{"compound": "CoPtF6", "space_group": "P-31c, #163", "system": "neutral cobalt self-interstitial (Co_i), supercell size: 48 atoms", "method": "r2SCAN+rVV10", "total spin magnetic moment of the cell [Bohr magnetons]": 19, "max. atomic spin moment ms [Bohr magnetons]": 2.695}
{"compound": "chalcopyrite AgGaSe2", "system": "gallium-site molybdenum (Mo_Ga), substitution level 1/10", "method": "DFT-r2SCAN", "total spin magnetic moment of the cell [Bohr magnetons]": 1.022, "max. atomic spin moment ms [Bohr magnetons]": 0.786}
{"compound": "Cu2FeSiSe4", "space_group": "Fmm2, #42", "system": "silicon-site gallium (Ga_Si), substitution level 1/4", "method": "DFT-r2SCAN", "remark": "doubtful", "total spin magnetic moment of the cell [Bohr magnetons]": 0.193, "max. atomic spin moment ms [Bohr magnetons]": 3.427}
{"compound": "MgZnGa4O8", "space_group": "R3m, #160", "system": "gallium-site cadmium (Cd_Ga) (4-fold site), substitution level 1/16", "method": "DFT-PBEsol", "remark": "doubtful: the moment doesn't fit the electron count, so bands are partly filled on this k-mesh", "total spin magnetic moment of the cell [Bohr magnetons]": 0.887, "max. atomic spin moment ms [Bohr magnetons]": 0.047}